Formula; Space group; System; Functional; Mean NN distance [Å]; Film thickness measured between the outermost atomic centers [Å]; Smallest interatomic separation [Å]
In2SnTeO8; Cmmm; (010) surface, 10.5 Å film; r²SCAN; 1.980; 9.558; 1.899
Co4Ni; I4/m; (110) face, 11.6 Å slab; GGA-PBEsol; 2.385; 10.58; 2.312